Simulation summary

Compound	System	Method	Remark	Energy relative to the rock salt phase [meV per formula unit]
zinc blende ZnO co-doped with 25% Na and 25% Sc on the cation sites	fully relaxed, single Zn₂₄Na₁₂Sc₁₂O₄₈ SQS	DFT-LDA	not checked against measurements	214.6